[DFT (PBEsol)] NbAsP, film with its surfaces parallel to the (100) planes, about 8 Å thick (on the ordered crystal's own axes), with Sb for the outermost As: density of states within about 0.2 eV of the Fermi level = 0.471 states/eV per atom